Simulation summary

With DFT (r2SCAN), we obtain for Mo(Al) in ordered In0.5Al0.5P in P-4m2, tetragonal a Bader charge of the Mo atom (defect charge +1) of 1.09 e and a Bader charge of the Mo atom (defect charge -1) of 0.82 e.